Simulation summary

HgMg2SeTe2 (C222, #21)
functional: BLYP
calculated smallest direct gap: 0.434 eV

As2MnNa (I4/mmm, #139), under 1.5 GPa pressure
functional: HSE06 hybrid DFT
maximum atom-resolved spin moment: 3.684 Bohr magnetons

ZrMnTe4 (P-3m1)
functional: rev-vdW-DF2
total magnetic moment per atom: 0.46 μ_B/atom

N2SeSn2 (P63/mmc, #194)
functional: BEEF-vdW
lowest ω_opt(Γ) (< 0 if imaginary): -45.33 cm⁻¹